Calculated properties

CH3CH2C(O)CHCHCHC* → CH3CH2C(O)CHCCHC* + H* on Ru(0001) was studied in harmonic transition-state theory on r2SCAN+rVV10//rev-vdW-DF2 (remark: the same calculation in rev-vdW-DF2 missed its lab check on barriers), where its log10 of the forward rate constant in s⁻¹ (200 °C) equals 10.0, its log10 of the forward rate constant in s⁻¹ (300 °C) equals 10.6, its log10 of the forward rate constant in s⁻¹ (400 °C) equals 11.1 and its log10 of the backward rate constant in s⁻¹ (300 °C, per site at unit coverages) equals 7.3.